Simulation summary

When Ir(001) deposited on corundum-structured Al2O3(11−20) is calculated with r2SCAN+rVV10 (remark: this method failed a lab check: a work of adhesion's change between two substrates), the work of separation W_sep is 1.96 J m⁻², the min(W_sep, 2γ_metal) is 1.96 J m⁻² and the wetting angle θ is 117 °.
When trigonal ZrS2(0001) on a rhombohedral ScCl3(0001) substrate is calculated with r2SCAN+rVV10, the work of separation W_sep is 0.235 J m⁻², the smallest cross-interface atomic separation is 3.59 Å and the dipole-induced potential shift at the interface is 0.0926 eV.
When NaCl-type KI(110) on a rhombohedral KNdTe2(10-14) substrate is calculated with r2SCAN+rVV10, the work of separation W_sep is 0.286 J m⁻², the smallest cross-interface atomic separation is 3.36 Å and the dipole-induced potential shift at the interface is -0.418 eV.
When face-centered cubic Pt(110) on a tetragonal SrMoO4(001) substrate, coincidence cell 2 is calculated with r2SCAN+rVV10 (remark: this method failed a lab check: work of separation), the work of separation W_sep is 0.993 J m⁻².
We ran r2SCAN+rVV10 on P63/mcm Ti5Si3(10-10) on R-3c InF3(10-14) (remark: this method failed a lab check: work of separation) and found that its work of separation W_sep is 3.99 J m⁻².
When B1 MgO(100) on an orthorhombic LaOS(201) substrate is calculated with r2SCAN+rVV10, the work of separation W_sep is 0.640 J m⁻², the smallest cross-interface atomic separation is 2.09 Å and the dipole-induced potential shift at the interface is -0.0352 eV.
When cubic KCl(100) on a tetragonal SnO2(100) substrate is calculated with r2SCAN+rVV10, the work of separation W_sep is 0.319 J m⁻², the smallest cross-interface atomic separation is 2.62 Å and the dipole-induced potential shift at the interface is -1.82 eV.
When hexagonal ZnO(11-20) on a cubic Si(110) substrate, coincidence cell 4 is calculated with r2SCAN+rVV10, the work of separation W_sep is 2.31 J m⁻², the smallest cross-interface atomic separation is 1.68 Å and the dipole-induced potential shift at the interface is -0.646 eV.
We ran r2SCAN+rVV10 on orthorhombic GeS(100) on a grossite CaAl4O7(100) substrate and found that its work of separation W_sep is 0.502 J m⁻², its smallest cross-interface atomic separation is 1.88 Å and its dipole-induced potential shift at the interface is 1.52 eV.
We ran r2SCAN+rVV10 on cubic KZnF3(100) on a cubic CoCr2O4(100) substrate and found that its work of separation W_sep is 1.66 J m⁻², its smallest cross-interface atomic separation is 1.89 Å and its dipole-induced potential shift at the interface is -1.99 eV.
When rhombohedral Sb(0001) on a hexagonal Ho(0001) substrate is calculated with r2SCAN+rVV10, the work of separation W_sep is 1.66 J m⁻², the smallest cross-interface atomic separation is 2.89 Å and the Φ(Sb) − Φ(Ho) is 0.886 eV.
When CaCu5-type ThIr5(0001) on a B3 AlSb(111)B substrate is calculated with r2SCAN+rVV10 (remark: this method failed a lab check: work of separation), the work of separation W_sep is 3.62 J m⁻².
When tetragonal TeO2(100) on a monoclinic In6S7(001) substrate is calculated with r2SCAN+rVV10, the work of separation W_sep is 0.289 J m⁻², the smallest cross-interface atomic separation is 2.20 Å and the dipole-induced potential shift at the interface is -0.922 eV.
We ran r2SCAN+rVV10 on Fm-3m CsF(100) on Amm2 BaTiO3(100) and found that its work of separation W_sep is 1.65 J m⁻², its smallest cross-interface atomic separation is 2.05 Å and its dipole-induced potential shift at the interface is -3.00 eV.
When Fm-3m Al(110) on Pnma SrHfO3(001), fit 3 is calculated with r2SCAN+rVV10 (remark: this method failed a lab check: work of separation), the work of separation W_sep is 1.90 J m⁻².
When monoclinic Sr2Ru3O10(100) on a cubic ScS(100) substrate is calculated with r2SCAN+rVV10, the work of separation W_sep is 3.71 J m⁻², the smallest cross-interface atomic separation is 1.85 Å and the Φ(Sr2Ru3O10) − Φ(ScS) is 1.42 eV.
When Fm-3m Co2FeAl(100) on P4/nmm LaOCl(001) is calculated with r2SCAN+rVV10 (remark: this method failed a lab check: work of separation), the work of separation W_sep is 0.630 J m⁻².
We ran r2SCAN+rVV10 on cubic CaTe(100) on an orthorhombic CdP2(010) substrate and found that its work of separation W_sep is 0.498 J m⁻², its smallest cross-interface atomic separation is 2.77 Å and its dipole-induced potential shift at the interface is -0.598 eV.
When orthorhombic BaCl2(100) on an orthorhombic Rb2ZnCl4(001) substrate is calculated with r2SCAN+rVV10, the work of separation W_sep is 0.337 J m⁻², the smallest cross-interface atomic separation is 3.06 Å and the dipole-induced potential shift at the interface is 1.38 eV.
We ran r2SCAN+rVV10 on P63/mcm Ti5Si3(10-10) on Im-3m V(110) and found that its work of separation W_sep is 5.16 J m⁻², its smallest cross-interface atomic separation is 2.43 Å and its Φ(Ti5Si3) − Φ(V) is -0.335 eV.
We ran r2SCAN+rVV10 on hexagonal LaSeF(10-10) on a cubic ZnS(110) substrate and found that its work of separation W_sep is 0.474 J m⁻², its smallest cross-interface atomic separation is 1.95 Å and its dipole-induced potential shift at the interface is -0.883 eV.
We ran r2SCAN+rVV10 on orthorhombic Mg2SiO4(010) on an orthorhombic SrCaSn(100) substrate and found that its work of separation W_sep is 1.56 J m⁻², its smallest cross-interface atomic separation is 2.20 Å and its dipole-induced potential shift at the interface is 0.0231 eV.
We ran r2SCAN+rVV10 on hexagonal Co(10-10) on an orthorhombic Mg2SiO4(100) substrate (remark: this method failed a lab check: work of separation) and found that its work of separation W_sep is 1.13 J m⁻².
When cubic BaSnO3(100) on a cubic SrO(100) substrate is calculated with r2SCAN+rVV10, the work of separation W_sep is 1.25 J m⁻², the smallest cross-interface atomic separation is 2.25 Å and the dipole-induced potential shift at the interface is 2.72 eV.